DFT results

r2SCAN+rVV10 run on monoclinic ScGe2SbSe4S in No. 8 (remark: doubtful: the cell and its end members may not have kept one structure) finished: ScGe2SbSe5–ScGe2SbS5 mixing energy (Cm endmembers as reference) = 0.662 meV atom⁻¹